Formula, Case, Method, Result
fifth transition state in the aqueous cleavage of the Si-O bond of Si(OH)3-OB(OH)3⁻ (a cluster model of borosilicate glass) by HF with HCl, "3 further explicit waters, etchant at 1 mol/L, its parts already together, associative path; at this point: Si-O breaks", B3LYP-D4/C-PCM, Si-O distance (bond to the leaving group) 2.637 Å; magnitude of the imaginary frequency 55 cm-1
second transition state (TS2) on the pathway in which OH⁻ attacks SiF3-OSi(OH)3 (a cluster representing SiO2) in water and breaks its Si–O bond, "6 further explicit waters, etchant at 1 mol/L, associative path; at this point: 2 H transfers", B3LYP-D4/C-PCM, Si-O distance (bond to the leaving group) 1.638 Å; magnitude of the imaginary frequency 786 cm-1
second activated complex formed as water breaks the Si–O bond of SiF3-OSi(OH)3 (a cluster mimicking SiO2) in an aqueous medium, "1 further explicit water, in pure water, associative path; at this point: H transfer", B3LYP-D4/C-PCM, Si-O distance (bond to the leaving group) 1.633 Å; magnitude of the imaginary frequency 60 cm-1
product complex of Ti(CH3CH(CH3)O)4 + Si2H6 → Ti(CH3CH(CH3)O)3(SiH3) + SiH3OCH(CH3)2 (gas-phase silylation), 2S+1 = 1, ωB97X-D3(BJ), Si-O distance (bond that the reaction forms) 1.73 Å; Si-O Mayer bond order (bond that the reaction forms) 0.80
reactant complex of the gas-phase ligand exchange Cu(dmap)2 + SiH2Cl2 → CuH(dmap) + SiHCl2OCH(CH2N(CH3)2)(CH3), doublet; dmap: 1-dimethylamino-2-propoxide, ωB97X-D3(BJ), Si-O distance (bond that the reaction forms) 1.88 Å; Si-O Mayer bond order (bond that the reaction forms) 0.59
first transition state in the aqueous cleavage of the Si-O bond of Si(NH2)3-OSiH3 (a cluster model of silicon oxynitride) by HF with HCl, "3 further explicit waters, etchant at 1 mol/L, its parts already together, associative path; at this point: Si-F forms", B3LYP-D4/C-PCM, Si-O distance (bond to the leaving group) 1.607 Å; magnitude of the imaginary frequency 82 cm-1; Si-F distance (forming bond) 2.648 Å; angle between the forming bond and the bond to the leaving group 169 degrees
the first transition state in the aqueous cleavage of the Si-O bond of Si-OH at a bridgehead of the cage Si(OSiH2O)3SiH (a cluster model of SiO2) by H3PO4, "3 further explicit waters, etchant at 1 mol/L, associative path; at this point: Si-O forms", B3LYP-D4/C-PCM, Si-O distance (bond to the leaving group) 1.648 Å; magnitude of the imaginary frequency 106 cm-1; Si-O distance (forming bond) 2.253 Å; angle between the forming bond and the bond to the leaving group 80 degrees
second intermediate in the aqueous cleavage of the Si-O bond of Si(OH)3-OB(OH)3⁻ (a cluster model of borosilicate glass) by HF with HCl, "3 further explicit waters, etchant at 1 mol/L, its parts already together, associative path; at this point: adduct", B3LYP-D4/C-PCM, Si-O distance (bond to the leaving group) 1.625 Å; Si-F distance (new bond) 1.701 Å; angle between the new bond and the bond to the leaving group 95 degrees
first intermediate in the aqueous cleavage of the Si-O bond of Si(OH)3-OH by H3PO4, "2 further explicit waters, etchant at 1 mol/L, associative path; at this point: adduct", B3LYP-D4/C-PCM, Si-O distance (bond to the leaving group) 1.692 Å
the intermediate in the aqueous cleavage of the Si-O bond of Si(GeH3)3-OH (a cluster model of SiGe) by water, "3 further explicit waters, in pure water, associative path; at this point: adduct", B3LYP-D4/C-PCM, Si-O distance (bond to the leaving group) 1.828 Å
second transition state in the aqueous cleavage of the Si-O bond of Si(OH)3-OGe(OH)3 (a cluster model of SiGe's oxide) by H2PO4⁻, "3 further explicit waters, etchant at 1 mol/L, associative path; at this point: Si-O breaks and 2 H transfers", B3LYP-D4/C-PCM, Si-O distance (bond to the leaving group) 1.906 Å; magnitude of the imaginary frequency 705 cm-1
the first intermediate in the aqueous cleavage of the Si-O bond of SiF3-OSiH3 (a cluster model of SiO2) by H3PO4, "2 further explicit waters, etchant at 1 mol/L, associative path; at this point: adduct", B3LYP-D4/C-PCM, Si-O distance (bond to the leaving group) 1.643 Å
intermediate species in Si–O bond rupture through attack of OH⁻ on Si(OH)F2-OSiH3 (a molecular model of SiO2) in aqueous medium, "2 further explicit waters, etchant at 1 mol/L, associative path; at this point: adduct", B3LYP-D4/C-PCM, Si-O distance (bond to the leaving group) 1.669 Å
the first transition state in the aqueous cleavage of the Si-O bond of SiH(GeH3)2-OH (a cluster model of SiGe) by HF with H3O⁺, "3 further explicit waters, etchant at 1 mol/L, its parts already together, associative path; at this point: Si-F forms and 3 H transfers", B3LYP-D4/C-PCM, Si-O distance (bond to the leaving group) 1.811 Å; magnitude of the imaginary frequency 181 cm-1; Si-F distance (forming bond) 2.361 Å; angle between the forming bond and the bond to the leaving group 173 degrees
second transition state in the aqueous cleavage of the Si-O bond of Si(OH)3-OB(OH)2 (a cluster model of borosilicate glass) by HF with HCl, "3 further explicit waters, etchant at 1 mol/L, its parts already together, associative path; at this point: H transfer", B3LYP-D4/C-PCM, Si-O distance (bond to the leaving group) 1.813 Å; magnitude of the imaginary frequency 89 cm-1
second transition state in the aqueous cleavage of the Si-O bond of Si(CH3)2F-OSiH3 (a cluster model of a low-k organosilicate) by water, "3 further explicit waters, in pure water, associative path; at this point: H transfer", B3LYP-D4/C-PCM, Si-O distance (bond to the leaving group) 1.805 Å; magnitude of the imaginary frequency 371 cm-1
"third transition state in the aqueous cleavage of the Si-O bond of Si(OH)-O at a corner of the cube Si8O12, whose other corners bear H (a cluster model of SiO2) by acid hydrolysis with H3O⁺", "3 further explicit waters, etchant at 1 mol/L, associative path; at this point: Si-O breaks", B3LYP-D4/C-PCM, Si-O distance (bond to the leaving group) 2.212 Å; magnitude of the imaginary frequency 116 cm-1
third transition state in the aqueous cleavage of the Si-O bond of Si(CH3)(OH)2-OSi(OH)3 (a cluster model of a low-k organosilicate) by H3PO4 with H3O⁺, "3 further explicit waters, etchant at 1 mol/L, its parts already together, associative path; at this point: Si-O breaks", B3LYP-D4/C-PCM, Si-O distance (bond to the leaving group) 2.308 Å; magnitude of the imaginary frequency 92 cm-1
first transition state in the aqueous cleavage of the Si-O bond of Si(OH)2-O in the ring Si(OH)2O(SiH2O)3 (a cluster model of SiO2) by water (helped by NH3), "3 further explicit waters, etchant at 1 mol/L, associative path; at this point: Si-O forms and H transfer", B3LYP-D4/C-PCM, Si-O distance (bond to the leaving group) 1.725 Å; magnitude of the imaginary frequency 498 cm-1; Si-O distance (forming bond) 1.943 Å; angle between the forming bond and the bond to the leaving group 178 degrees
"second intermediate in the aqueous cleavage of the Si-O bond of SiF-O at a corner of the cube Si8O12, whose other corners bear H (a cluster model of SiO2) by HF", "3 further explicit waters, etchant at 1 mol/L, associative path; at this point: adduct", B3LYP-D4/C-PCM, Si-O distance (bond to the leaving group) 2.021 Å
the second transition state in the aqueous cleavage of the Si-O bond of Si(OH)3-OPO(OH)2 (a cluster model of phosphosilicate glass) by HO2⁻ (keeping its O-O bond), "3 further explicit waters, etchant at 1 mol/L, associative path; at this point: Si-O breaks", B3LYP-D4/C-PCM, Si-O distance (bond to the leaving group) 2.229 Å; magnitude of the imaginary frequency 133 cm-1
the fourth transition state in the aqueous cleavage of the Si-O bond of Si(OH)3-OSi(CH3)3 (a cluster model of a silylated oxide or low-k film) by H3PO4, "3 further explicit waters, etchant at 1 mol/L, associative path; at this point: H transfer", B3LYP-D4/C-PCM, Si-O distance (bond to the leaving group) 1.883 Å; magnitude of the imaginary frequency 358 cm-1
second intermediate in the cleavage of the Si–O bond of the SiO2 cluster model SiF3-OSi(OH)3 by HF2⁻ in aqueous solution, "no further explicit waters, etchant at 1 mol/L, associative path; at this point: adduct", B3LYP-D4/C-PCM, Si-O distance (bond to the leaving group) 2.068 Å
fifth transition state in the aqueous cleavage of the Si-O bond of SiF3-OGa(OH)2(H2O) (a cluster model of a silicate of Ga) by HF2⁻, "3 further explicit waters, etchant at 1 mol/L, associative path; at this point: Si-O breaks", B3LYP-D4/C-PCM, Si-O distance (bond to the leaving group) 2.999 Å; magnitude of the imaginary frequency 32 cm-1